First-principles data

Task: estimate the PET-MAD-S 1.6 (machine-learned potential) result for F2 Li1 N2 Sc1 (P2$_1$/c).
Answer: E$_{form}$ -2.09 eV/atom

Task: estimate the SevenNet-0 (machine-learned potential) result for ZrNi2Sb (P63/mmc).
Answer: elastic stiffness c44 41.17 GPa, Voigt-Reuss-Hill Poisson ratio ν$_{VRH}$ 0.397, longitudinal wave speed c$_L$ in a polycrystal 4.653 km s⁻¹, transverse wave speed c$_T$ in a polycrystalline solid 1.926 km s⁻¹ and Debye characteristic temperature from elastic data 256.7 K

Q: What does PET-MAD-S 1.6+D3(BJ) (machine-learned potential) give for As4 Ga3 In2 P1 (R3m)?
A: The Voigt–Reuss–Hill shear modulus is 34.52 GPa, the Young's modulus (Voigt–Reuss–Hill average) is 87.61 GPa, the elastic stiffness c11 is 113.7 GPa, the elastic stiffness c12 is 39.45 GPa, the elastic stiffness c13 is 33.03 GPa and the elastic stiffness c33 is 130.3 GPa.

Task: estimate the DFT (PBEsol) result for NbCo4Ni3Si4 (Pm).
Answer: average DOS within approximately ±0.4 eV of the Fermi level 0.773 states/eV per atom

Task: estimate the r2SCAN meta-GGA result for C15 ScAl$_2$ (Fd$\bar{3}$m) (remark: without LO-TO splitting).
Answer: top zone-centre optical mode 473 cm^-1

Q: What does PBE+D3(BJ) give for Hg1 Pb1 Se2 (R3m)?
A: The elastic stiffness c13 is 14.79 GPa, the elastic stiffness c33 is 27.00 GPa, the elastic stiffness c44 is 1.89 GPa and the Voigt-Reuss-Hill Poisson ratio ν$_{VRH}$ is 0.397.

Q: What does DFT-LDA give for N8 Si5 Ti1 (I$\bar{4}$)?
A: The volumetric mass density is 3.610 g/cc, the ⟨d$_{NN}$⟩ is 1.741 Å, the unit-cell edge length a is 6.521 Å, the lattice parameter c is 6.496 Å and the average Ti-site bond length (4 nearest neighbors) is 1.868 Å.

Q: What does PBE+U give for Ag2 Co1 Mn3 O8 (R3m)?
A: The E$_{form}$ is -1.42 eV/atom.

Q: What does PW91 give for LuTaO4 (P21)?
A: The calculated electronic band gap is 3.14 eV.

Task: estimate the DFT (PBE) result for IrCo2 (P-3m1) (-1.2% uniaxial strain along [0001]) (remark: not the ground state).
Answer: net spin moment 1.11 Bohr magnetons per atom

Q: What does DFT (PBEsol) give for Li4Fe4As3Bi (P4mm)?
A: The unit-cell edge length a is 5.403 Å, the lattice parameter c is 6.216 Å, the volumetric mass density is 6.267 g/cc, the ⟨d$_{NN}$⟩ is 2.479 Å, the shortest center-to-vertex distance in the Bi coordination polyhedron is 2.568 Å and the longest center-to-vertex distance in the Bi coordination polyhedron is 2.754 Å.

Task: estimate the DFT (PBEsol) result for Mn1 Ru1 V2 (P4/mmm) (on the lattice of V2MnCo).
Answer: calculated electronic band gap 0.00 eV